orthorhombic HfO2 (space group Pca21, No. 29), (V_O–V_O) defect complex, charge +1, spin 1/2, on the O site with 3 Hf at a mean 2.10 Å and the O site with 4 Hf at a mean 2.18 Å, about C1 symmetry, nucleus: Hf with 6 O at 2.10 to 2.21 Å, with the most spin
functional: HSE06 hybrid DFT
remark: hardly checked against measurements for such a metal; the electron may be partly the host's own; the orbital term is left out, and may be large; the isotropic part lacks core polarization
isotropic hyperfine coupling constant of ¹⁷⁷Hf: 166 MHz
axial hyperfine constant b of hafnium-177 with A∥ = a + 2b: 11.7 MHz